When a recoiling N atom in BN (hexagonal BN structure, bonded to 3 B, 192-atom cell at 0 K, at r2SCAN+rVV10's lattice, kicked along [1 -0.55 -0.45 -0.43], 45° from pointing at a bonded neighbour, on a line that passes 0.6 Å from the N atom 5.0 Å ahead, one trajectory after a recoil of 24.8 eV) is calculated with RPBE on r²SCAN geometries (remark: not checked against measurements), the energy stored in the relaxed damage is 8.90 eV.
When a C substitutional on S neighboring a C substitutional on S in 2H-tungsten disulphide [P6$_3$/mmc, No. 194] (2H polytype, at the measured lattice, charge 0, D3h symmetry, local vibrational mode: the 3rd highest of 5, shared by the defect's C and C, 2-fold degenerate) is calculated with hybrid DFT (HSE06), the harmonic wavenumber is 685 cm-1.